Computed values

formula, system, theory, Mg–F bond length to the surface before the recoil [Å], mean length of its F-Mg bonds to the surface before the kick [Å], mean r(Mg-F) in the group before the kick [Å], pre-recoil total Bader charge of the fragment [e], net Bader charge of the kicked magnesium atom prior to recoil [e], pre-recoil average Bader net charge of the fluorine atoms bonded to it [e]
"initially bare MgO(100), then modified (O replaced by 2 F: 11.4 per nm²)", "recoil ejection of MgF4 from the surface, kick along the outward normal to the group MgF4 as a whole with ligands that it shared with its neighbours, which has 1 Mg-F and 7 F-Mg bonds to the surface and whose Mg lies 0.45 Å below the highest atom, 1.41 nm² cell at 0 K", r2SCAN meta-GGA, 1.96, 2.03, 1.94, -1.74, 1.71, -0.88